DFT results

Crystal, Symmetry, Case, Functional, Result
As2Ga4NP, P-4m2, -, GGA-PBEsol, R at 589 nm 33.43 %; RI at 589 nm 3.496; extinction coefficient k at 589 nm 0.891; RI at 193 nm 1.492; extinction coefficient k at 193 nm 2.659
VRh, Pmma, -, GGA-PBEsol, calculated VBM–CBM gap 0.00 eV
SrCaPd2Sn4Si2, C2, on the lattice of SrCaPd2Ga4Si2, r2SCAN-L, D(E) averaged from about 0.2 eV below to about 0.2 eV above EF 0.383 states/eV per atom
Rh2Si2Sr, I4/mmm, -, PBEsol+SOC, D(E) averaged from about 0.4 eV below to about 0.4 eV above EF 0.355 states/eV per atom